Calculated properties

[DFT-PBEsol] monoclinic HfO2 (space group P21/c), Cr on Hf's site, charge -1, 3 unpaired electrons: interatomic distance r(Cr–O) to the 4th closest O atom = 2.07 Å, Cr–O stretching force constant for the 4th nearest O atom = 1.2 eV/Å², interatomic distance r(Cr–O) to the 5th closest O atom = 2.14 Å, Cr–O stretching force constant for the 5th nearest O atom = -0.2 eV/Å², interatomic distance r(Cr–O) to the 6th closest O atom = 2.20 Å, Cr–O stretching force constant for the 6th nearest O atom = -1.3 eV/Å²